First-principles data

Li2MgSiS4 [I-4], +2% biaxial strain in the (001) plane, other dimensions held
functional: HSE06
average electron effective mass: 0.49 m0